Calculated properties

UReB4 (Cmmm), (010) surface, 4.6 Å film by DFT (r2SCAN) → work function 3.2 eV